DFT results

DLPNO-CCSD(T)/CBS//B3LYP-D4 plus ωB97M-V/SMD solvation predicts that the aqueous cleavage of the B-O bond of B(OH)2-OSi(OH)3 (a cluster model of borosilicate glass) by acid hydrolysis with H3O⁺ (1 further explicit water, etchant at 1 mol/L, associative path) (remark: this method missed its lab check; in ωB97M-V/SMD it lies below a neighboring minimum, so is no barrier from that side; with so few waters the separated reactants lie too high, so the etchant seems too reactive) has a Gibbs free energy change from the isolated reactants to the second transition state (hydrogen transfer) at 25 °C of 71.8 kJ/mol.